Computed values

Compound; Space group; Functional; ΔE_f [eV/atom]
Ir4In4AlB; C2/m; r²SCAN+D3(BJ); -0.40